Calculations on an N atom (bonded to H, C and Si) of intact adsorbed SiH2(NHtBu)2 on bare C54-TiSi2(001) (coverage 0.64 per nm²) with r2SCAN+rVV10 (remark: the thin slab distorts; the surface is metastable, as it has a lower form; at best metastable, as a reacted form is lower) yield a bond length d(N-H) of 1.01 Å, a bond length d(N-C) of 1.47 Å, a bond length d(N-Si) of 1.74 Å and a height relative to the topmost heavy atom of the surface before adsorption of 3.2 Å. Calculations on an N atom (bonded to 2 H and C, and to Mo of the surface) of intact adsorbed tBuNH2 on pristine Mo(110) (coverage 0.89 per nm²) with r2SCAN+rVV10 yield a bond length d(N-H) of 1.02 Å, a bond length d(N-C) of 1.50 Å, a N(adsorbate)-Mo(surface) bond distance of 2.32 Å and a height relative to the topmost heavy atom of the surface before adsorption of 2.4 Å. Calculations on a surface N atom (bonded to 2 H and Al, and to Ti of the adsorbate; 0.1 Å above the adsorbate-free surface's top heavy atom) beside the adsorbed product of the step N-H* + TiCl4 → N-TiCl3* + HCl on AlN(10-10) with one NH2 adsorbed at each top-layer Al site and one H at each top-layer N site (coverage 1.08 per nm²) with r2SCAN+rVV10 (remark: the product may have lower forms) yield a bond length d(N-H) of 1.02 Å, a bond length d(N-Al) of 1.88 Å and an interatomic distance of the N-Ti bond (substrate to adsorbate) of 2.25 Å. With r2SCAN+rVV10, we obtain for an N atom (in CH6AlN2; bonded to H, N and Al; accepting an H bond from O) of the adsorbed product of the step O-AlMe2* + N2H4 → O-AlMe(NHNH2)* + CH4 (earlier: AlMe3 monomer binds at O-H and loses Me as CH4) on α-cristobalite SiO2(101) with 4.9 Q³ silanols/nm² (coverage 0.61 per nm²) (remark: the product may have lower forms) a bond length d(N-H) of 1.01 Å, a N–N bond length of 1.45 Å, a bond length d(N-Al) of 1.88 Å, a hydrogen-bond distance to the H of the donor O–H group of 1.87 Å and a height relative to the topmost heavy atom of the surface before adsorption of 1.1 Å.